At the RPBE-D3//r²SCAN+rVV10 level, Sn(NMe2)4 adsorbed on hydroxylated rutile SnO2(110), with 4.7 terminal OH and 4.7 bridging OH per nm² (molecular adsorption, coverage 0.78 nm⁻²) (remark: not checked against measurements; depends on the slab's thickness; at best metastable, as a reacted form is lower in r2SCAN+rVV10) shows a binding energy to the surface (negative if bound) of -0.93 eV.
According to optB88-vdW//rev-vdW-DF2, the reaction SiBr2I* → SiBr2* + I* on Mo/Si-terminated tetragonal MoSi2(110) (remark: not checked against measurements) has a reaction energy with each species adsorbed separately of -0.35 eV.
According to RPBE//rev-vdW-DF2, the reaction AlH3* + CuI* → AlH3I* + Cu* on Al/Cu-terminated θ-CuAl2(101) (remark: further bonds break past the saddle) has an activation barrier with respect to the separately adsorbed reactants of 0.32 eV.
According to rev-vdW-DF2, the sublimation 1/4 Cu4(O2CCF3)4(s) → CuC2F3O2(g) (molecular crystal, space group P21/c, 4 formula units per primitive cell, an ordered model of a disordered crystal) (remark: this method missed its lab check on differences between like compounds; this functional's sublimation energies depend on the pseudopotentials) has a sublimation energy at 0 K without ZPE of 254.5 kJ mol⁻¹ and an estimated sublimation enthalpy ΔH_sub at 298 K (static ΔE_sub − 2RT) of 249.5 kJ mol⁻¹.
According to r2SCAN meta-GGA, planar-constrained layered-hexagonal ZnO:S (S on 4.17% of anion sites) (variable-cell relaxation to zero stress, Zn48O46S2 supercell) (remark: not checked against measurements) has an energy relative to the wurtzite phase of 140.9 meV per formula unit.
According to r²SCAN+rVV10, polar orthorhombic HfO2 (space group Pca2_1) with 3.12% of the cations replaced by Mg and 6.25% by Nb (stress-free, Hf29Nb2MgO64 SQS supercell, one configuration) has a ⟨ε^S⟩, static relative permittivity of 21.9, a static dielectric constant along the long a axis at fixed strain of 19.5, a static relative permittivity εr along the b axis at constant strain of 24.0 and a static relative permittivity εr along the polar c-axis at constant strain of 22.3.
At the r2SCAN meta-GGA level, Os on C's site in V2AlC (P63/mmc) shows an atomic magnetic moment of osmium of 0 Bohr magnetons, a relaxation volume ΔV_rel of 21.4 Å³, a d_min(Os-V) of 2.21 Å and a d_min(Os-Al) of 2.71 Å.
At the r²SCAN ΔSCF level, Zn replacing Ga adjacent to an interstitial Li atom in beta-gallium sesquioxide (charge 0, on the Ga site with 6 O at 1.94 to 2.07 Å, atom: Zn with 6 O at 1.91 to 2.29 Å and 1 Li at 2.25 Å, part of the defect) (remark: such values missed their lab check, which had only other elements) shows a Zn 2p BE shift referenced to the zinc-on-gallium defect with charge -1 of 0.82 eV, an initial-state Zn 2p binding-energy shift with respect to the Zn_Ga defect with charge -1 of 0.92 eV and a core-hole screening contribution to the Zn 2p binding-energy shift with respect to substitutional Zn_Ga with charge -1 of -0.10 eV.
According to r2SCAN meta-GGA, interstitial H in amorphous In-Nb oxide (In:Nb = 5:1) (charge +1, as a hydroxyl whose O is bonded to In at 2.18 Å, In at 2.21 Å, Nb at 2.35 Å, with the next O 1.73 Å from H) (remark: a learned potential made the glass; this method's wavenumbers just missed their lab check) has a harmonic O–H bond-stretching wavenumber of 3225 1/cm, an interatomic distance of the O–H bond of 0.990 Å and a Bader charge of H of 0.62 e.
According to HSE06-D3(BJ)//r²SCAN+rVV10, the reaction NH3(g) + C2H5* → NH2* + C2H6(g) (exchange with a surface group; the molecule's H atom bonds to the surface group's C atom, and the rest of the molecule stays on the surface) at a surface Al atom on otherwise clean AlN(10-10) (an adjacent N capped with H, A_cell = 1.23 nm²) (remark: not checked against measurements) has an intrinsic activation energy (adsorbed state to transition state) of 1.65 eV, an E(TS) − E(separated reactants) of -0.39 eV and a backward activation energy from the adsorbed product complex of 1.11 eV.
According to r²SCAN+rVV10, a C atom (in C8H23N2Si; bonded to 2 H, N and C; C-N 1.46 Å, C-C 1.52 Å; one of 2 alike) of reacted SiH2(NEt2)2 (turned into C8H23N2Si (with H from the slab, on Ru)) on Ru(0001) with 1 ML of H in fcc sites (θ = 0.63 nm⁻²) (remark: other products may be lower) has a distance from C to its nearest bonded H neighbour of 1.09 Å, a d_max(C–H) of 1.10 Å and a vertical offset Δz from the highest non-H atom of the pre-adsorption surface of 3.8 Å.
According to ωB97M-V/C-PCM//B3LYP-D4, HCl-induced splitting of SnF3-OSn(OH)3 (SnO2 model cluster) at its Sn–O bond under aqueous conditions (route starting with metal binding of the new group, in 1 M pre-associated etchant with 3 extra explicit solvent waters) (remark: this method missed its lab check; the metal has fewer neighbors than in many solids, so may react far more easily than its film; the metal may hold too few waters; ωB97M-V's barriers on metals are below measured ones; forms with a further bridge, which can be much lower, were left out) has a Gibbs free energy of activation ΔG‡ at 25 °C for the greatest climb from the reactants or any previously reached minimum of 73.2 kJ mol⁻¹ and a log10 k (Eyring, per bond, k in s⁻¹, 25 °C, 1 M preassociated etchant) of 0.0.
At the HSE06 on r²SCAN geometries level, an O atom (bonded to 3 Ga; 3.33 Å from the defect) at an O vacancy (charge 0; the missing O was bonded to 1 In, 1 Ga and 1 Zn; nearest metals In at 2.3 Å, Zn at 2.3 Å, Ga at 2.6 Å, Ga at 2.6 Å and Zn at 3.2 Å) in amorphous In-Ga-Zn-O (In:Ga:Zn = 1:4:1) (remark: such values missed their lab check; a learned potential made the glass; it may ionize in a larger cell; includes a lasting rearrangement of the glass) shows a C_Q (e²qQ/h) of ¹⁷O of 3.78 MHz.
At the r²SCAN ΔSCF on HSE06 geometries level, an O atom (bonded to 1 H at 0.97 Å and 2 In at 2.10 to 2.22 Å; bonded to the added H; 5.8 Å into the amorphous In2O3 from the interface) at an O vacancy with added 2 H (charge +4; 5.2 Å into the amorphous In2O3 from the interface) in a stack of a-HfO2/a-In2O3 stack (remark: atoms' shifts narrowly missed their lab check; one small model of the interface; includes a wider rearrangement of the stack; an unsure alignment; the passivant doesn't stay bonded at the defect) shows an O 1s chemical shift relative to the same atom in the absence of the defect of 1.71 eV.
According to RPBE, a Ge3≡Ge• dangling bond near the Al2O3/Ge(001) interface (0.7 Å into the Ge from interface 1, the upper (001) face of Ge against Al2O3, total charge 0, reaction: Ge-H + H2O → Ge-OH + H2) (remark: one path at one site in one model; an end point may not be fully relaxed; the climb out of an intermediate well exceeds this barrier; more than one step, with one saddle converged; not checked against measurements) has an activation energy for the reverse reaction, Ea,r of 0.94 eV.
According to harmonic transition-state theory on RPBE//rev-vdW-DF2, the reaction TaH(NH2)Cp2* → TaHCp2* + NH2* on N-terminated ε-TaN(10-11) (remark: an adsorbate's ring lies on the surface, and has nearly left its metal) has a base-10 logarithm of the forward reaction rate constant in s⁻¹ at 200 °C of 8.6, a base-10 logarithm of the forward reaction rate constant in s⁻¹ at 300 °C of 9.5, a base-10 logarithm of the forward reaction rate constant in s⁻¹ at 400 °C of 10.2 and a log10 of the reverse rate constant in s⁻¹ at 300 °C, per site at unit coverages of -3.3.
At the HISS level, interstitial H near the interface of Hf0.5Zr0.5O2/SiO2 on Si(001) (0.7 Å into the amorphous SiO2 from interface 2, the first interface of SiO2 with Hf0.5Zr0.5O2, bonded to 1 O at charge +1, bonded to 1 Hf at charge -1, Fermi level at the VBM of Si, against H2 molecules) (remark: one site in one model; its depth differs with its charge; not checked against measurements) shows a formation energy (q = -1) of 0.81 eV.
At the r²SCAN + defect scattering theory level, an added Cl atom in PdSi (Pnma) (having taken the site of one Si, which it pushed off) (remark: not checked against measurements; less reliable, as a host atom has left its site) shows an isotropic average of the dilute-limit defect resistivity per at.% of 50.8 μΩ cm per at.%, a Δρ0,a/c in the dilute limit of 36.4 μΩ cm per at.%, a dilute-limit defect resistivity per at.% for current along b of 58.3 μΩ cm per at.% and a specific residual resistivity along the c axis (dilute limit) of 57.8 μΩ cm per at.%.
At the r2SCAN meta-GGA level, Al replacing Y adjacent to N replacing O in cubic yttrium sesquioxide (charge -1, C1 symmetry, atom: the defect's Al, with 3 O and 1 N as neighbours) shows an on-site force constant along the stiffest axis (all other atoms fixed) of 17.9 eV/Å², a second-largest eigenvalue of the single-atom Hessian (all other atoms frozen) of 15.3 eV/Å² and a minimum principal value of the onsite force-constant tensor Φii (all other atoms clamped) of 13.5 eV/Å².
At the r²SCAN+rVV10 level, a surface O atom (bonded to H and Hf, and to Ga of the adsorbate; level with the adsorbate-free surface's top heavy atom) beside the adsorbed product of the step O-H* + GaMe3 → O-GaMe2* + CH4 on hydroxylated (-111) surface of monoclinic HfO2 (2.3 terminal OH/nm², 2.3 bridging OH/nm², 2.3 H2O/nm²) (θ = 0.76 nm⁻²) (remark: the product may have lower forms) shows an O-H bond distance of 0.97 Å, an O-Hf bond distance of 2.18 Å and a substrate–adsorbate bond distance d(O–Ga) of 1.92 Å.
According to B3LYP-D4/C-PCM with no outer waters, aqueous [Ce(C2H4NO2)3(H2O)3] (tricapped trigonal prismatic, doublet, ligand bound by 3 amine N and 3 carboxyl O; ligand, in any protonation state: glycinate) has a smallest bond length r(Ce–O) to a ligand carboxyl group of 2.463 Å, a longest Ce–O(carboxyl) bond length of 2.546 Å, a shortest amine N–Ce bond of 2.677 Å, a longest Ce–amine N bond length of 2.683 Å, a shortest Ce–OH2 bond length of 2.648 Å and a longest Ce–O(H2O) bond of 2.706 Å.
At the r²SCAN-D4//rev-vdW-DF2 level, solid Cr(C2HF2N)(CO)5 (C2HF2N has SMILES [C-]#[N+]C(F)F) (molecular crystal, space group P-1, 2 formula units per primitive cell) (remark: the same calculation in rev-vdW-DF2 missed its lab check on differences between like compounds) shows a sublimation energy at 0 K without ZPE of 92.8 kJ mol⁻¹, an enthalpy of sublimation at 298 K of 86.9 kJ mol⁻¹ and a D4 vdW part of the vibrationless sublimation energy of 49.4 kJ mol⁻¹.
At the DFT (PBEsol) level, polar orthorhombic HfO2 (space group 29) with cation-site Lu at 6.25% and compensating O vacancies on 1.56% of the O sublattice ((001) film under 0% biaxial strain, one quasirandom Hf30Lu2O63 supercell, lowest of the unconstrained polarization-reversal paths found, 32 f.u. reversed) (remark: not checked against measurements; the path passes a structure below both polar states) shows an activation barrier for ferroelectric switching of 30.8 meV per formula unit.
According to HSE06 hybrid DFT, Mg on Al's site in theta-Al2O3 (C2/m) (on the Al site with 6 O neighbours at a mean 1.93 Å, net spin 1 μB at charge 0 and 0 μB at charge -1) (remark: such energies were too low in their lab check) has a vertical luminescence energy for conduction-band electron capture, initial defect charge 0 of 4.64 eV and a Franck-Condon photoionization energy for hole release from charge 0 of 1.94 eV.